DFT results

When an O atom (bonded to 3 Ga; 2.57 Å from the defect) at an O vacancy (charge +2; the missing O was bonded to 2 Ga and 2 Zn; nearest metals Zn at 2.1 Å, Ga at 2.3 Å, Ga at 2.4 Å, Zn at 2.4 Å and Ga at 2.9 Å) in low-density a-InGaZnO₄ (ρ = 5.53 g/cm³) is calculated with HSE06 on r²SCAN geometries (remark: such values missed their lab check; a learned potential made the glass), the ¹⁷O QCC (C_Q) is 6.57 MHz.